Calculated properties

| Compound | Space group | Case | Theory | Remark | Result |
|---|---|---|---|---|---|
| Sn3SiO8 | R-3 | +0.8% biaxial strain in the (0001) plane | vdW-DF2 | - | hole eff. mass (directional harmonic avg.) 2.429 m_e |
| Nb1 P2 Ta1 | Pmm2, No. 25 | - | LDA | doubtful: it includes the strain energy of another functional's geometry | E_form -1.07 eV atom⁻¹ |